DFT results

Formula & Symmetry & Functional & Result \\
\hline
Rb2SrPbF6 & Fm-3m & r2SCAN shifted to the HSE06 gap+SOC & refractive index at long wavelengths 1.52; electronic permittivity 2.31; refractive index at 589 nm 1.54; Abbe number 41; onset of direct absorption at 1 per μm 5.56 eV; computed onset above band gap 0.01 eV \\
triclinic Al$_{13}$Ag$_2$ & #2 & r2SCAN meta-GGA & electrons per atom (filled shells, Ag 4d) 9.7; band centre from the Fermi level (filled shells, Ag 4d) -6.06 eV; electrons per atom (filled shells, Al 3p) 2.1; band centre from the Fermi level (filled shells, Al 3p) -4.48 eV \\
Ir2MnAl & P4/mmm & r2SCAN meta-GGA & resistivity times mean free path along worst axis 14.6 ×10⁻¹⁶ Ω m² \\
trigonal BiPt$_2$Te & #164 & r2SCAN+rVV10 & states at the Fermi level 0.47 per eV per atom \\
monoclinic Zn$_2$Au$_8$Mg & #12 & r2SCAN meta-GGA & energy of formation -0.25 eV/atom \\
tetragonal Sn$_4$Cu$_3$IrCa$_2$ & #115 & r2SCAN meta-GGA & reflectance (450 nm) 45 %; reflectance (550 nm) 52 %; reflectance (633 nm) 64 %; reflectance (650 nm) 66 % \\
BaAgSb & R3m & r2SCAN+rVV10 & energy of formation -0.82 eV/atom \\
ZrRh3Ge2 & P63/mmc & r2SCAN meta-GGA & mean interband ε2 from 800 to 2500 nm 25 \\
trigonal SnScCsCl$_6$ & #149 & r2SCAN+rVV10 shifted to the HSE06 gap & refractive index at long wavelengths 1.77; electronic permittivity 3.14; refractive index at 589 nm 1.82; birefringence at long wavelengths 0.071; birefringence at 589 nm 0.091; Abbe number 19 \\
trigonal Sn$_2$V$_3$NbC$_2$ & #156 & r2SCAN meta-GGA & mean Bader charge (Nb) 1.23 e; mean Bader charge (V) 1.23 e; mean Bader charge (Sn) -0.62 e; mean Bader charge (C) -1.85 e \\
rhombohedral RuCoF$_6$ & #148 & r2SCAN+U & quadrupole coupling size (Ru) 268 MHz; highest NQR line (Ru) 80.3 MHz; field gradient Vzz (F) 15.3 ×10²¹ V/m²; field gradient's asymmetry (F) 0.08 \\
tetragonal Sn$_3$ZnRh$_4$La$_2$ & #115 & r2SCAN meta-GGA & volume 21.1 Å³/atom \\